First-principles data

crystal	symmetry	system	method	remark	result
Fe4Ni	Fmmm, No. 69	under biaxial strain of +2% in the (001) plane	MACE-MPA-0 (machine-learned potential)	-	energy relative to the unstrained cell 9.254 meV/atom; mean in-plane stress, positive in tension 6.074 GPa
OsGe	P2_13, No. 198	under biaxial strain of +1.6% in the (111) plane	DFT-PBE	-	energy relative to the unstrained cell 9.118 meV/atom; mean in-plane stress, positive in tension 5.861 GPa
Ir2ZnB2	I4/mmm, No. 139	under biaxial strain of -3.6% in the (001) plane	DFT-PBE	doubtful	energy relative to the unstrained cell 28.37 meV/atom
ZrO2	P42/nmc	+1% uniaxial strain along [110]	DFT-PBEsol	-	energy relative to the unstrained cell 1.354 meV/atom; uniaxial stress, positive in tension 4.206 GPa
In2CTe	R3m, No. 160	under biaxial strain of -1% in the (0001) plane	DFT-PBE	-	energy relative to the unstrained cell 2.096 meV/atom; mean in-plane stress, positive in tension -1.265 GPa
In4P2AsSb	P-4m2, No. 115	under biaxial strain of -0.75% in the (001) plane	DFT-PBEsol	-	energy relative to the unstrained cell 0.784 meV/atom; mean in-plane stress, positive in tension -0.586 GPa
WMoSe2Te2	P-6m2, No. 187	uniaxially strained by +2% along [11-20]	rev-vdW-DF2	-	energy relative to the unstrained cell 3.889 meV/atom; uniaxial stress, positive in tension 2.705 GPa
aluminum tantalate	Cmc2_1, No. 36	under biaxial strain of -1.5% in the (001) plane	DFT-r2SCAN	-	energy relative to the unstrained cell 5.325 meV/atom; mean in-plane stress, positive in tension -4.722 GPa